1. α-Al2O3 (R-3c), F on O's site next to interstitial H, charge 0, C1 symmetry, local vibrational mode: the highest of 3: HSE06 at r2SCAN's lattice harmonic mode frequency ω (80-site supercell, Brillouin zone sampled at one point) 1783 cm^-1